Calculated properties

1. Al1 B6 Sc2 (Pbam, #55): r2SCAN colour CIELAB (L*) 71, colour CIELAB (a*) 0.00, colour CIELAB (b*) 0.00, colour CIELAB (C*) 0.00
2. CoNi2Be3 (Cmmm): r2SCAN colour CIELAB (L*) 80, colour CIELAB (a*) 0.00, colour CIELAB (b*) 1, colour CIELAB (C*) 1
3. As1 Bi1 Hf4 P2 (P-6m2, #187): r2SCAN colour CIELAB (L*) 74, colour CIELAB (a*) -1, colour CIELAB (b*) 0.00, colour CIELAB (C*) 1
4. Ba1 Mg4 Sc1 (F-43m, #216): r2SCAN colour CIELAB (L*) 77, colour CIELAB (a*) -6, colour CIELAB (b*) -8, colour CIELAB (C*) 10
5. WMoCo (Fddd): r2SCAN colour CIELAB (L*) 82, colour CIELAB (a*) 0.00, colour CIELAB (b*) 3, colour CIELAB (C*) 3
6. Ba1 Ni1 Sb1 (P2_13, #198): r2SCAN+rVV10 colour CIELAB (L*) 71, colour CIELAB (a*) 0.00, colour CIELAB (b*) 11, colour CIELAB (C*) 12
7. BaNiAs2 (Fmm2): r2SCAN colour CIELAB (L*) 68, colour CIELAB (a*) 4, colour CIELAB (b*) 1, colour CIELAB (C*) 4
8. Au5 Sn1 Y6 (Cmmm, #65): r2SCAN colour CIELAB (L*) 73, colour CIELAB (a*) -1, colour CIELAB (b*) 4, colour CIELAB (C*) 4
9. Au1 Pd2 Sc2 (C2/c, #15): r2SCAN colour CIELAB (L*) 74, colour CIELAB (a*) 1, colour CIELAB (b*) 6, colour CIELAB (C*) 6
10. Y1 Zn5 (P6/mmm, #191): r2SCAN colour CIELAB (L*) 80, colour CIELAB (a*) 3, colour CIELAB (b*) 4, colour CIELAB (C*) 5
11. La9 O5 Sb5 (P4/n, #85): r2SCAN+rVV10 colour CIELAB (L*) 65, colour CIELAB (a*) -1, colour CIELAB (b*) 1, colour CIELAB (C*) 1
12. Cu8Zn2Al (C2/m): r2SCAN colour CIELAB (L*) 90, colour CIELAB (a*) 5, colour CIELAB (b*) 31, colour CIELAB (C*) 32